First-principles data

[r2SCAN] WMo2Ge6 in Immm: density of states within about 0.2 eV of the Fermi energy = 0.174 states/eV per atom
[PBEsol] Zn2AgPt2, thin (100)-oriented layer, approximately 7 Å thick, indexed in the unit cell of the ordered structure: density of states within about 0.2 eV of the Fermi energy = 0.302 states/eV per atom
[r2SCAN] La7Sr(100) surface in Immm, 9.2-Å-thick slab: density of states within about 0.2 eV of the Fermi energy = 1.549 states/eV per atom
[LDA] Y2GeAs in Cmcm: density of states within about 0.2 eV of the Fermi energy = 0.357 states/eV per atom
[LDA] BiIn3Te4 in I4/mmm: density of states within about 0.2 eV of the Fermi energy = 0.541 states/eV per atom
[r2SCAN] Ni3Co3Fe(10-10) surface in P63/m, 11.3-Å-thick slab: density of states within about 0.2 eV of the Fermi energy = 0.594 states/eV per atom, spin polarisation in the vicinity of the Fermi level = -54.37 %, maximum site-projected spin moment = 3.029 μ_B
[PBEsol] Sn2PdLa8, thin (001)-oriented layer, approximately 13 Å thick, indexed in the unit cell of the ordered structure: density of states within about 0.2 eV of the Fermi energy = 1.117 states/eV per atom
[PBEsol] CoPtCuAl5 in P4mm, (110) surface, 6.0 Å film: density of states within about 0.2 eV of the Fermi energy = 0.527 states/eV per atom, maximum site-projected spin moment = 0.000 μ_B
[LDA] CuFe2S3 in Pnma, (010) surface, 14.4 Å film: density of states within about 0.2 eV of the Fermi energy = 0.714 states/eV per atom
[HISS+SOC] TaGeSb(100) surface in P4/nmm, 9.3-Å-thick slab: density of states within about 0.2 eV of the Fermi energy = 0.365 states/eV per atom
[HSE06] PtNi, thin (001)-oriented layer, approx. thickness 8 Å, Fe instead of the outermost Ni (remark: doubtful: the cells may be in different spin or electronic states, so their differences needn't come from the stated change): density of states within about 0.2 eV of the Fermi energy = 0.441 states/eV per atom, spin polarisation in the vicinity of the Fermi level = -56.88 %, maximum site-projected spin moment = 3.642 μ_B
[HSE06] AuSrP in I-4m2: density of states within about 0.2 eV of the Fermi energy = 0.088 states/eV per atom